compound & system & method & remark & result \\
\hline
amorphous HfO2 with 6.7 OH per 100 Å² of surface & reaction O-H* + ZrCl4 → O-ZrCl3* + HCl at a full inhibitor layer of aniline (bound by aniline + OH* → C6H6N* + H2O; 4.2 per nm²), less one molecule per cell,, A = 1.19 nm², P = 10 Pa & transition-state theory on HSE06-D3(BJ)//r2SCAN+rVV10 & not checked against measurements; one patch of a glass that a learned potential made; with estimated vibrations & Arrhenius activation energy referenced to the adsorbed state at 250 °C 1.29 eV; log10[k(250 °C)/s⁻¹] for the adsorbed precursor state reacting 0.6; common logarithm of the rate coefficient for the reverse process (per second) at 250 °C 11.1; log10 of the fraction of impinging molecules that react at 250 °C 0.0 \\
bare TiN(100) slab & reaction RuCpEt(CO)2 → Ru(C5H5)(CO)2* + Et* (RuCpEt(CO)2 = dicarbonyl(cyclopentadienyl)(ethyl)ruthenium) at a full inhibitor layer of acetic acid (bound by AcOH → C2H3O2* + ½ H2; 5.6 per nm²), less one molecule per cell,, surface cell area 1.78 nm² & r2SCAN+rVV10 & - & Ru–C distance of the forming or breaking bond in the activated complex 3.02 Å; C–Ti distance of the forming or breaking bond in the activated complex 3.88 Å \\
bare tungsten(110) & triethylaluminium adsorbed on a full inhibitor layer of butanethiol (bound by BuSH → C4H9S* + ½ H2; 6.1 per nm²), A = 1.48 nm², P = 10 Pa & transition-state theory on rev-vdW-DF2//r2SCAN+rVV10 & not checked against measurements; with estimated vibrations & log10 of the equilibrium fractional coverage of the molecular (non-dissociated) precursor state at 250 °C, ignoring its reactions -9.8 \\